DFT results

| formula | symmetry | system | theory | result |
|---|---|---|---|---|
| BaThP2O8 | C2/c | Sn substituting for P, 1 in 8 | r2SCAN+D3(BJ)-ATM | net spin magnetisation per cell 1 Bohr magnetons; max. atomic spin moment ms 0.702 Bohr magnetons |
| monoclinic ordered GaP₀.₆As₀.₄ | C2, #5 | (100)-oriented surface, 8.7-Å-thick slab | r²SCAN | E_surf 1.25 J/m2 |